We ran r2SCAN on B6 Ba1 Pd12 in No. 166 and found that its states at the Fermi level per eV per atom of its element (Ba 5d) is 0.20, its states at the Fermi level per eV per atom of its element (Pd 4d) is 0.24 and its states at the Fermi level per eV per atom of its element (B 2p) is 0.39.
We ran r2SCAN on Pd7 Sr2 in No. 166 and found that its states at the Fermi level per eV per atom of its element (Sr 4d) is 0.15 and its states at the Fermi level per eV per atom of its element (Pd 4d) is 0.87.
When Ca2 Ge3 Ni4 in No. 64 is calculated with r2SCAN, the states at the Fermi level per eV per atom of its element (Ca 3d) is 0.27, the states at the Fermi level per eV per atom of its element (Ni 3d) is 0.63, the states at the Fermi level per eV per atom of its element (Ge 4s) is 0.056 and the states at the Fermi level per eV per atom of its element (Ge 4p) is 0.41.
When Np5 P6 Y1 in No. 12 is calculated with r2SCAN, the states at the Fermi level per eV per atom of its element (Y 4d) is 0.21, the states at the Fermi level per eV per atom of its element (Np 6d) is 0.18, the states at the Fermi level per eV per atom of its element (Np 5f) is 0.26 and the states at the Fermi level per eV per atom of its element (P 3p) is 0.053.
We ran r2SCAN on NbMoCo6 in P-6m2 and found that its states at the Fermi level per eV per atom of its element (Nb 4d) is 0.12, its states at the Fermi level per eV per atom of its element (Mo 4d) is 0.26 and its states at the Fermi level per eV per atom of its element (Co 3d) is 0.38.
We ran r2SCAN on Co3 Ge2 In2 in No. 12 and found that its states at the Fermi level per eV per atom of its element (Co 3d) is 0.71, its states at the Fermi level per eV per atom of its element (In 5s) is 0.017, its states at the Fermi level per eV per atom of its element (In 5p) is 0.15, its states at the Fermi level per eV per atom of its element (Ge 4s) is 0.034 and its states at the Fermi level per eV per atom of its element (Ge 4p) is 0.16.
We ran r2SCAN on Ga3 Ir4 V1 in No. 139 and found that its states at the Fermi level per eV per atom of its element (V 3d) is 0.94, its states at the Fermi level per eV per atom of its element (Ir 5d) is 0.12, its states at the Fermi level per eV per atom of its element (Ga 4s) is 0.016 and its states at the Fermi level per eV per atom of its element (Ga 4p) is 0.047.
We ran r2SCAN on Ni4 P4 Ti1 Zr2 in No. 6 and found that its states at the Fermi level per eV per atom of its element (Zr 4d) is 0.31, its states at the Fermi level per eV per atom of its element (Ti 3d) is 0.40, its states at the Fermi level per eV per atom of its element (Ni 3d) is 0.20 and its states at the Fermi level per eV per atom of its element (P 3p) is 0.075.
We ran r2SCAN on Co1 Ga4 Ni1 Sc2 in No. 38 and found that its states at the Fermi level per eV per atom of its element (Sc 3d) is 0.81, its states at the Fermi level per eV per atom of its element (Co 3d) is 1.06, its states at the Fermi level per eV per atom of its element (Ni 3d) is 0.40, its states at the Fermi level per eV per atom of its element (Ga 4s) is 0.030 and its states at the Fermi level per eV per atom of its element (Ga 4p) is 0.31.
We ran r2SCAN on Co2 Mg1 Si1 in No. 123 and found that its states at the Fermi level per eV per atom of its element (Co 3d) is 0.29 and its states at the Fermi level per eV per atom of its element (Si 3p) is 0.097.
We ran r2SCAN on Ga1 Pd3 Sr2 in No. 194 and found that its states at the Fermi level per eV per atom of its element (Sr 4d) is 0.47, its states at the Fermi level per eV per atom of its element (Pd 4d) is 0.19, its states at the Fermi level per eV per atom of its element (Ga 4s) is 0.062 and its states at the Fermi level per eV per atom of its element (Ga 4p) is 0.86.
We ran r2SCAN on Y6Fe2Zn in Immm and found that its states at the Fermi level per eV per atom of its element (Y 4d) is 0.82, its states at the Fermi level per eV per atom of its element (Fe 3d) is 0.55 and its states at the Fermi level per eV per atom of its element (Zn 3d) is 0.014.
We ran r2SCAN on Ca1 In9 Rh2 in No. 191 and found that its states at the Fermi level per eV per atom of its element (Ca 3d) is 0.27, its states at the Fermi level per eV per atom of its element (Rh 4d) is 0.40, its states at the Fermi level per eV per atom of its element (In 5s) is 0.081 and its states at the Fermi level per eV per atom of its element (In 5p) is 0.16.
When Au2 Ga1 Mg8 in No. 71 is calculated with r2SCAN, the states at the Fermi level per eV per atom of its element (Au 5d) is 0.027, the states at the Fermi level per eV per atom of its element (Ga 4s) is 0.045 and the states at the Fermi level per eV per atom of its element (Ga 4p) is 0.56.
We ran r2SCAN on Mo2 Ta1 Ti2 in No. 166 and found that its states at the Fermi level per eV per atom of its element (Ti 3d) is 1.35, its states at the Fermi level per eV per atom of its element (Ta 5d) is 0.69 and its states at the Fermi level per eV per atom of its element (Mo 4d) is 0.70.
We ran r2SCAN on Hf1 Rh2 Sn2 in No. 59 and found that its states at the Fermi level per eV per atom of its element (Hf 5d) is 0.37, its states at the Fermi level per eV per atom of its element (Rh 4d) is 0.50, its states at the Fermi level per eV per atom of its element (Sn 5s) is 0.037 and its states at the Fermi level per eV per atom of its element (Sn 5p) is 0.24.